compound	symmetry	method	result
AcZrRuO₆	P312, trigonal	DFT-r2SCAN	ΔE to next VB (same spin) 0.01 eV
YMg₅Rh₂	Immm, orthorhombic	DFT-r2SCAN	450 nm reflectance 52 %; 550 nm reflectance 64 %; 633 nm reflectance 69 %; 650 nm reflectance 70 %
TaIrS₄	Pmn2₁, orthorhombic	r2SCAN+rVV10 shifted to the HSE06 gap	n(0) 3.29; electronic part of the relative permittivity (ε_el) 10.8; refractive index n (λ = 589 nm) 3.20; static electronic birefringence 0.840; optical anisotropy Δn (589 nm) 0.983; direct absorption edge (α = 1 μm⁻¹) 1.10 eV
MnPdP	P-62m	DFT-r2SCAN	worst-axis resistivity scaling figure of merit ρ_0 × λ 41.7 ×10⁻¹⁶ Ω m²
MoPt9In2	P4/mmm	DFT-r2SCAN	absolute value of the nuclear quadrupole coupling constant of indium 23.6 MHz; maximum indium nuclear quadrupole resonance (NQR) frequency 3.93 MHz
CrNi	P4/mmm, tetragonal	DFT-r2SCAN	interband part of Im ε(ω) at a photon energy of 3 eV 22; interband part of Im ε(ω) at a photon energy of 5 eV 7.8
La₂AuAl₆Ge₄	R3̄m, rhombohedral	DFT-r2SCAN	unscreened Drude plasma frequency ħω_p 3.63 eV; lowest bare plasma energy over all polarisations 1.48 eV; position of the lowest plasmon resonance 14.49 eV; solar energy absorption of an opaque layer 52 %; daylight transmittance of a 10 nm film 25 %; width of the energy range where the principal components of Re ε differ in sign 0.23 eV
Zr4GaGe3	Pm	DFT-r2SCAN	closest Ga–Ge contact distance 2.56 Å; Ge–Ge nearest-neighbor distance 2.67 Å; closest Zr–Ge contact distance 2.75 Å
Na₃CeBi₃Se₈	R3̄m, rhombohedral	r2SCAN+rVV10	Bader partial charge averaged over Na sites 0.86 e; Bader partial charge averaged over Ce sites 1.84 e; Bader partial charge averaged over Bi sites 1.20 e; Bader partial charge averaged over Se sites -1.00 e
MgMnGa₂	P4/mmm, tetragonal	DFT-r2SCAN	450 nm reflectance 66 %; 550 nm reflectance 67 %; 633 nm reflectance 67 %; 650 nm reflectance 67 %
SrW₈O₂₄	I4̄2m, tetragonal	DFT-HSE06	calculated energy gap 0.00 eV
Sc₂Rh₅BeB₂	P4/mbm, tetragonal	DFT-r2SCAN	Fermi-level density of states 0.39 per eV per atom
MgMnIr₄Ga₂	P4/mmm, tetragonal	DFT-r2SCAN	Mn-site μ_spin magnitude (incl. SOC) 3.60 μB
C₁₂H₁₇NO₂S₄	P1̄, triclinic	r2SCAN+rVV10	density of states effective mass for electrons 4.3 m0; N_C (300 K) 2.3e+20 cm^-3; energy difference between the first and second conduction bands 0.00 eV; effective mass of holes 7.5 m0; density of states effective mass of holes 7.1 m0; hole effective density of states (Nv) at 300 K 4.8e+20 cm^-3
Fr₂PdF₅	P4/mmm, tetragonal	r2SCAN shifted to the HSE06 gap	refractive index perpendicular to the c axis at 589 nm 1.60; refractive index n in the crystallographic c direction at λ = 589 nm 2.51
Ca₂Au₆Sn	P3̄m1, trigonal	DFT-r2SCAN	unscreened Drude plasma frequency ħω_p 5.11 eV; lowest bare plasma energy over all polarisations 3.88 eV; position of the lowest plasmon resonance 9.56 eV; negative of the ratio of the real to the imaginary part of the permittivity at 633 nm 0.87; solar energy absorption of an opaque layer 30 %; daylight transmittance of a 10 nm film 28 %
V4Al2CN	P-3m1	DFT-r2SCAN	L* 74; CIELAB a* -5; colour coordinate b* -3; C* 6
MnRuRhGa	F4̄3m, cubic	DFT-r2SCAN	mean atomic volume 13.5 Å³ per atom
CaAcAsTe	R3m, rhombohedral	r2SCAN+rVV10	mean atomic volume 32.7 Å³ per atom
HfTaFe₂	P4/mmm, tetragonal	DFT-r2SCAN	L* 78; CIELAB a* 0.00; colour coordinate b* 1; C* 1
TiGe	Pnma, orthorhombic	DFT-r2SCAN	worst-axis resistivity scaling figure of merit ρ_0 × λ 45.8 ×10⁻¹⁶ Ω m²
Mg₈Zn₂Al	Immm, orthorhombic	DFT-r2SCAN	unscreened Drude plasma frequency ħω_p 5.90 eV; lowest bare plasma energy over all polarisations 5.63 eV; position of the lowest plasmon resonance 11.55 eV; negative of the ratio of the real to the imaginary part of the permittivity at 633 nm 1.3; solar energy absorption of an opaque layer 20 %; daylight transmittance of a 10 nm film 14 %
EuThF6	Cmme	DFT-r2SCAN	E_hull 13 meV atom⁻¹; E_coh 5.97 eV per atom; crystal density 6.33 g/cm^3; formation enthalpy with spin-orbit coupling -4.292 eV per atom
V₂MnPd₈	C2/m, monoclinic	DFT-r2SCAN	principal EFG component V_zz at the V site 1.12 ×10²¹ V/m²; η of the EFG at V 0.54; absolute value of the nuclear quadrupole coupling constant of vanadium 1.41 MHz; maximum vanadium nuclear quadrupole resonance (NQR) frequency 0.294 MHz; principal EFG component V_zz at the Mn site -1.28 ×10²¹ V/m²; η of the EFG at Mn 0.47